InSnSiAs (R3m) by r2SCAN+rVV10 → density 5.06 g/cm³, energy above competing phases 106 meV/atom, cohesive energy 3.57 eV/atom
Pb4PoTe3 (Pm-3m) by r2SCAN+rVV10 → density 8.51 g/cm³, energy above competing phases 3 meV/atom, cohesive energy 3.22 eV/atom
PdTl2As4Se8 (P-1) by r2SCAN+rVV10 → density 5.84 g/cm³, energy above competing phases 87 meV/atom, cohesive energy 3.04 eV/atom
MnP-type chromium phosphide, spin polarization neglected by r2SCAN meta-GGA → density 5.75 g/cm³, cohesive energy 3.86 eV/atom, states at Fermi level 0.655 per eV per atom; vs experiment: CrP (Pnma): density = 5.49 g/cm³ (X-ray)